NbWS2Se2, sheet, -0.75% biaxial strain in its plane | RPBE (remark: doubtful) | work function Φ 5.64 eV
CoTe2, sheet | r²SCAN | work function Φ 5.21 eV
SnTa2S4Se2, sheet | GGA-PBEsol | work function Φ 5.33 eV
Nb<sub>2</sub>CO<sub>2</sub>, 2D form, biaxial in-plane strain ε = +2% | GGA-PBE | work function Φ 5.66 eV
SnSSe, 2D form, using the MoSSe cell parameters | GGA-PBEsol (remark: doubtful) | work function Φ 5.38 eV
WSeTe, 2D form | r²SCAN | work function Φ 4.74 eV
SnHgTeSe, 2D form, +1.5% in-plane uniaxial strain perpendicular to the shortest lattice vector | GGA-PBE (remark: doubtful) | work function Φ 4.65 eV
KGaSSe, sheet | HSEsol (remark: doubtful: this k-mesh is coarse for a metal) | work function Φ 6.09 eV
HfSnS<sub>2</sub>Te<sub>2</sub>, 2D form, +1.5% in-plane uniaxial strain perpendicular to the shortest lattice vector | GGA-PBE (remark: doubtful) | work function Φ 5.30 eV
ordered TiS<sub>0.5</sub>Se<sub>1.5</sub>, 2D form, in-plane uniaxial ε = +1.5%, ⊥ shortest lattice translation, other dimensions kept constant | r²SCAN | work function Φ 5.42 eV
ReSTe, 2D form | r²SCAN (remark: doubtful) | work function Φ 3.86 eV
TaWS<sub>4</sub>, 2D form, +3% uniaxial strain along the shortest lattice vector | GGA-PBE | work function Φ 5.84 eV
Ga, 2D form | GGA-PBEsol (remark: doubtful) | work function Φ 4.08 eV
HfSeTe, sheet | WC | work function Φ 4.81 eV
NbSSe, 2D form | GGA-PBE (remark: doubtful) | work function Φ 5.83 eV
C, 2D form | GGA-PBE | work function Φ 4.25 eV